According to HISS, Fe2Al in I41/amd has a calculated VBM–CBM gap of 0.00 eV.
At the SevenNet-l3i5 (machine-learned potential) level, a (001)-oriented surface of potassium dithiomolybdate (K2MoO2S2) in C2/c, No. 15 (12.3 Å film) shows a surface energy σ of 0.12 J/m^2.
At the optB88-vdW level, SrMg2Y in P4/mmm (remark: doubtful: it includes the strain energy of another functional's geometry) shows a ΔH_f of -0.09 eV atom⁻¹.
According to MACE-MPA-0 (machine-learned potential), a neutral Mg vacancy in D019 Mg3Y in P63/mmc (24-atom cell, Mg-rich) has a defect formation enthalpy ΔH_f of 1.26 eV.
At the r2SCAN meta-GGA level, a (100)-oriented surface of europium rhodium germanide (EuRh2Ge2) in I4/mmm, No. 139 (4.1 Å film) shows a WF of 4.07 eV.
According to r2SCAN meta-GGA, a (100)-oriented surface of lanthanum ruthenium iron phosphide (LaRuFeP2) in I-4m2, No. 119 (3.9 Å film) has a WF of 4.36 eV.
At the r2SCAN meta-GGA level, F2 H3 K5 in C2/m, No. 12 shows an average volume per atom of 20.7 Å³ per atom.
At the TASK level, indium gallium aluminum arsenide (InGa3Al2As6) in C2, No. 5 shows a calculated largest gap near E_F of 1.972 eV and a calculated HOMO-LUMO gap of 1.972 eV.
According to r2SCAN meta-GGA, the (100) surface of Ti3Ag in P4/nmm (7.2 Å film) has a calculated VBM–CBM gap of 0.00 eV.
According to PBEsol+D3(BJ), V_P^0 (next to 1 Al and 3 In) in Al3 As1 In1 P3 in R3m, No. 160 (32-atom cell, from the pure elements) (remark: doubtful: it includes the strain energy of another functional's geometry) has a defect formation enthalpy ΔH_f of 2.65 eV.
According to DFT (PBEsol), Ir3PtAl4 in Pmmm has a DOS within ~0.4 eV of E_F of 0.239 states/eV per atom.
According to r2SCAN meta-GGA, AlB2-type vanadium diboride in P6/mmm, No. 191 has an a-axis length of 2.987 Å and a c-axis length of 3.018 Å. In experiments on it, a = 3, c = 3.1 Å (hexagonal).
According to r2SCAN meta-GGA, Ag1 Cl6 Cs1 Te1 in P312, No. 149 (remark: doubtful) has a m_h* (harmonic average over directions) of 4.698 m_0.
According to r2SCAN+D4, a (010)-oriented surface of indium gallium aluminum antimonide (InGa4AlSb6) in Cm, No. 8 (13.1 Å film) has an ionization energy of 4.92 eV.
At the r2SCAN+SOC level, H_i^0 in Zr4RhCo intermetallic in I422, No. 97 (24-atom cell, from the pure elements) (remark: doubtful: it includes the strain energy of another functional's geometry) shows a defect formation enthalpy ΔH_f of -0.79 eV.
At the HSE06 hybrid DFT level, the (010) surface of LiCNS in Pnma (3.6 Å film) shows a calculated VBM–CBM gap of 5.76 eV.